Computed values

hydroxylated monoclinic HfO2(-111), with 2.3 terminal OH and 2.3 bridging OH per nm², Cl atom (bonded to Si, and to Hf of the surface; Cl-Si 2.30 Å, Cl-surface Hf 2.69 Å) of intact adsorbed SiMeCl3, coverage 0.76 per nm² by r2SCAN ΔSCF on r2SCAN+rVV10 geometries (remark: its lab check passed, but had no case like this; at best metastable, as a reacted form is lower) => Cl 2p3/2 core-level binding energy (CLBE, from the surface's pre-adsorption vacuum level, aligned to one measured peak) 204.03 eV
α-Al2O3 (0001) (hydroxylated, bridging OH: 15.3 nm⁻²), Cl atom (in ClZr; bonded to Zr) of the adsorbed product of the step O-H* + (O)2ZrCl2* → (O)3ZrCl* + HCl (earlier: ZrCl4 binds at O-H and loses Cl as HCl, then the grafted group loses Cl as HCl to another O-H), coverage 0.73 × 10¹⁴ cm⁻² by PBEsol ΔSCF on r2SCAN+rVV10 geometries (remark: its lab check passed, but had no case like this; the product may have lower forms) => Cl 2p3/2 core-level binding energy (CLBE, from the surface's pre-adsorption vacuum level, aligned to one measured peak) 202.82 eV